Task: estimate the r2SCAN meta-GGA result for the (210) Co$_{4}$Ge$_{10}$Lu$_{5}$ surface (P4/mbm) (ISPIN = 1).
Answer: surface energy γ 1.48 J m⁻²

Task: estimate the r2SCAN+U result for Fe2O3 (C2/c).
Answer: mass density 4.85 g/cm^3 and signed distance to the hull of all other phases (positive above) 39 meV per atom
Measurements on Fe2O3 (haematite, R-3c) find a density of 5.2 g/cm³.

Task: estimate the r2SCAN+rVV10 result for In$_{5}$La$_{2}$Te$_{2}$ (I4/mmm).
Answer: calculated bandgap energy 0.00 eV

Q: What does HSE06 hybrid DFT give for CSTm$_{2}$ (R$\bar{3}$m) (remark: 4f levels left out)?
A: The calculated bandgap energy is 0.30 eV.

Task: estimate the r2SCAN+rVV10 result for Sb$_{3}$SrTh$_{5}$ (Pm).
Answer: ΔH$_{f}$ -0.63 eV/atom

Task: estimate the r2SCAN meta-GGA result for AlN (Pm$\bar{3}$n).
Answer: magnetization M 0.00 Bohr magnetons per atom

Task: estimate the HSE06 hybrid DFT result for Ca$_{7}$MgO$_{12}$V$_{4}$ (P3m1).
Answer: mass density 4.06 g/cm^3 and signed distance to the hull of all other phases (positive above) 41 meV per atom

Task: estimate the r2SCAN meta-GGA result for witherite (BaCO$_{3}$).
Answer: shear modulus of elasticity 23 GPa and Young's modulus 61 GPa

Task: estimate the an optimally tuned hybrid with spin-orbit coupling result for SSiTe (P2$_{1}$/c).
Answer: calculated bandgap energy 3.20 eV

Task: estimate the r2SCAN meta-GGA result for the (0001) Cu$_{2}$O$_{3}$Si surface (P6/mmm).
Answer: work function 5.55 eV

Q: What does HSE06 hybrid DFT give for As$_{4}$Ga$_{12}$P$_{7}$Sb (Cm)?
A: The calculated bandgap energy is 1.31 eV.

Task: estimate the r2SCAN+rVV10 result for the (001) BaCu$_{2}$O$_{2}$ surface (I4$_{1}$/amd).
Answer: surface energy γ 0.95 J m⁻²

Q: What does r2SCAN meta-GGA give for As$_{3}$TeZr$_{3}$ (I$\bar{4}$3m)?
A: The bulk modulus is 82 GPa.

Q: What does r2SCAN+U give for CuNiO$_{4}$V (P4$_{1}$22)?
A: The maximum magnetic moment on an individual atom is 1.64 μ_B, the saturation magnetic polarisation J$_{s}$ is 0.33 T, the spin polarization ratio at the Fermi energy (absolute value) is 100 % and the energy gain of the FM state over the most stable alternative spin configuration is 7 meV per magnetic atom.

Task: estimate the r2SCAN+rVV10 result for Au$_{2}$K$_{2}$Te$_{4}$Ti (P4$_{2}$/mcm).
Answer: shear modulus of elasticity 10 GPa and Young's modulus 27 GPa

Task: estimate the RPBE result for the (10$\bar{1}$0) HfN$_{4}$ScTi$_{2}$ surface (P6$_{3}$mc).
Answer: DFT (RPBE) adsorption energy for H* -0.77 eV

Q: What does r2SCAN+rVV10 give for S$_{3}$Sb$_{2}$ (R$\bar{3}$m)?
A: The calculated minimum direct energy gap is 0.54 eV.
As measured, S3Sb2 (Pnma) has a smallest direct gap of 1.72 eV (single crystal, direct, optical absorption).

Task: estimate the r2SCAN meta-GGA result for Hf$_{2}$In$_{3}$Sc$_{3}$ (P6$_{3}$/mcm).
Answer: volume per atom 23.4 Å3/atom

Task: estimate the r2SCAN meta-GGA result for AlNb (Cmmm).
Answer: magnetization M 0.00 Bohr magnetons per atom

Q: What does r2SCAN meta-GGA give for LiZn<sub>6</sub>Mo<sub>16</sub>TcO<sub>56</sub>(0 1 0) (P1)?
A: The surface energy γ is 0.17 J m⁻².

Task: estimate the the study of doping limits (r2SCAN+rVV10, against HSE06's band edges) result for HfI$_{2}$Se$_{2}$ (C2/m).
Answer: E$_{pin}$(p-type) − E$_{VBM}$ -0.08 eV and upper limit of the Fermi level under n-type doping, measured down from the CBM 0.30 eV

Task: estimate the r2SCAN meta-GGA result for Cu$_{3}$O$_{12}$Ta$_{4}$ (C2/m).
Answer: volume per atom 14.5 Å3/atom

Q: What does r2SCAN+rVV10 give for GeMnO$_{7}$S (P$\bar{3}$)?
A: The bulk modulus is 69 GPa.

Q: What does r2SCAN+D4 give for GeTe$_{2}$Zr$_{2}$ (P$\bar{3}$c1)?
A: The interlayer slip barrier per unit area is 0.25 meV/Å² and the interlayer slip barrier (harder-to-shear interface if there are two) is 0.25 meV/Å².

Task: estimate the DFT (PBEsol) result for In2Zr8N9 (R-3m).
Answer: mass density 7.12 g/cm^3, signed distance to the hull of all other phases (positive above) 27 meV per atom and DOS(E$_{F}$) 0.27 per eV per atom

Task: estimate the r2SCAN meta-GGA result for B$_{8}$CrRu (P2$_{1}$/c).
Answer: maximum magnetic moment on an individual atom 0.89 μ_B, saturation magnetic polarisation J$_{s}$ 0.00 T, spin polarization ratio at the Fermi energy (absolute value) 0.00 % and energy gain of the FM state over the most stable alternative spin configuration -15 meV per magnetic atom

Task: estimate the r2SCAN+rVV10 result for the (10-11) surface of Ba3SnO (P63/mmc) (remark: may be polar).
Answer: surface energy γ 0.65 J m⁻²

Task: estimate the r2SCAN+rVV10 result for the (211) surface of Ru2VIn (Fm-3m).
Answer: surface energy γ 2.66 J m⁻²

Task: estimate the r2SCAN+U+rVV10 result for the (01$\bar{1}$2) AlI$_{3}$Mn surface (R$\bar{3}$).
Answer: surface energy γ 0.22 J m⁻²

Task: estimate the r2SCAN meta-GGA result for the (211) Al$_{2}$Mo$_{3}$N$_{6}$O$_{6}$Sr$_{3}$ surface (Ia$\bar{3}$) (remark: may be polar).
Answer: surface energy γ 1.32 J m⁻²

Q: What does r2SCAN+rVV10 give for PrClF2 (P-3m1)?
A: The shear modulus of elasticity is 23 GPa and the Young's modulus is 60 GPa.

Task: estimate the r2SCAN meta-GGA result for the dilute limit of O doping in C$_{3}$GaNb$_{4}$ (P6$_{3}$/mmc).
Answer: enthalpy of solution of O substituting for C -3.37 eV, heat of solution of oxygen on the carbon sublattice at the solubility limit 0.53 eV and relaxation volume of O on the C site 1.6 Å³